Computed values

Crystal & Symmetry & System & Theory & Median MFP of heat-carrying phonons [nm] & Median group speed of heat-conducting phonon modes [km/s] & κ-weighted median phonon relaxation time [ps] \\
\hline
Ca2RhTiO6 & P21/c & at 300 K & r2SCAN & 37 & 4.0 & 7.2 \\
LaZn3As3 & No. 62 & at 300 K & r2SCAN & 30 & 2.1 & 12 \\